Pt1 Sr1 Zn1 (P-6m2, #187) by r2SCAN -> D(E) averaged from about 0.4 eV below to about 0.4 eV above E<sub>F</sub> 0.369 states/eV per atom
Pd8SnPb3 (Pm) by r2SCAN (remark: doubtful: it includes the strain energy of another functional's geometry) -> ΔH<sub>f</sub> -0.31 eV per atom
P4 Zr7 (P-1, #2) by WC -> D(E) averaged from about 0.4 eV below to about 0.4 eV above E<sub>F</sub> 0.697 states/eV per atom
Mo2 Se3 Te3 W1, neutral Se-on-Te antisite (SeTe) (next to 2 Mo and 1 W) in a sheet, calculated in a cell of 27 atoms by r2SCAN+rVV10 (remark: doubtful) -> E<sub>vac</sub> − E<sub>CBM</sub> 3.73 eV
Hg2 Mg1 S1 Se5 Zn3 (Cm, #8) by HSE12 -> calculated electronic band gap 1.87 eV
B1 Co3 (Pnma, #62), (100) surface plane, slab thickness = 7.6 Å by r2SCAN -> mean NN distance 2.001 Å, slab thickness d between the centres of the outermost atoms 6.977 Å, min. internuclear distance 1.911 Å
Ag1 Ge4 Pt3 Y2 (P-4m2, #115), neutral Y-on-Pt antisite (YPt) (5-fold site), 30-atom supercell, elemental reference states by rMS-RPBEl (remark: doubtful: it includes the strain energy of another functional's geometry) -> defect formation enthalpy ΔH<sub>f</sub> 3.36 eV
Cl3 Pu1 (P6<sub>3</sub>/m, #176), La substitutional on Pu (LaPu), 1 of 6 replaced by r2SCAN (remark: doubtful) -> D(E) averaged from about 0.4 eV below to about 0.4 eV above E<sub>F</sub> 0.454 states/eV per atom, degree of spin polarisation around E<sub>F</sub> 100 %
Al2 Cu1 Ni2 Ti1 (Amm2, #38) by MACE-MPA-0 (machine-learned potential) -> ΔH<sub>f</sub> -0.43 eV per atom
B1 Ga3 N3 P1 (P3m1, #156), neutral Ga-site vacancy (VGa) (site 1 of 3), 32-atom supercell, elemental reference states by r2SCAN -> defect formation enthalpy ΔH<sub>f</sub> 5.91 eV
C2 Cr1 Ti1 (P6<sub>3</sub>/mmc, #194), Si substitutional on C (SiC), 1 of 16 replaced by vdW-DF3-opt1 (remark: doubtful: it includes the strain energy of another functional's geometry) -> ΔE<sub>sub</sub> 2.76 eV
Au2 S2 Se2 Sn1 Sr1 (C2, #5) by PBEsol -> D<sub>calc</sub> 6.557 g/cm3, mean NN distance 2.459 Å, a-axis length 10.08 Å, cell length b 8.174 Å, cell parameter along the c axis 6.619 Å, lattice angle β of the conventional cell 130.2 deg
Mg2AgInS4 (Cm) by DD-r2SCANH -> calculated largest E<sub>g</sub> near the Fermi energy 2.335 eV, calculated HOMO-LUMO gap 2.335 eV
KTiS2 (R3m), (11-20) surface, 5.3 Å film by PBEsol -> D(E) averaged from about 0.2 eV below to about 0.2 eV above E<sub>F</sub> 0.456 states/eV per atom
Ag5 La4 Pd2 (P2/m, #10) by PBEsol -> D(E) averaged from about 0.4 eV below to about 0.4 eV above E<sub>F</sub> 0.681 states/eV per atom
TaCo3 (P63/mmc), Ni substituting for Co, 1 in 18 by PBEsol (remark: doubtful: the average over energy may be far from the value at the Fermi level itself, and can even change the other way) -> D(E) averaged from about 0.4 eV below to about 0.4 eV above E<sub>F</sub> 1.058 states/eV per atom